Task: estimate the vdW-DF-cx result for the (010) surface of Ag3In2BiO6 (C2/m) (15.3 Å film) (remark: doubtful: it includes the strain energy of another functional's geometry).
Answer: E_surf 1.07 J/m²

Q: What does DFT-LDA give for the (112̄0) surface plane of rhombohedral SiC (R3̄m) (slab thickness = 9.2 Å)?
A: The E_surf is 2.76 J/m².
As measured, SiC (hexagonal, P63mc) has a mean surface energy of 3 J/m².

Q: What does EAM (force field) give for the (010) surface plane of orthorhombic TaW₂Mo intermetallic (Cmm2) (slab thickness = 9.0 Å)?
A: The E_surf is 2.33 J/m².

Task: estimate the PET-MAD-S 1.6 (machine-learned potential) result for the (010) surface plane of monoclinic In₃PAsSb (Cm) (slab thickness = 4.4 Å).
Answer: E_surf 0.46 J/m²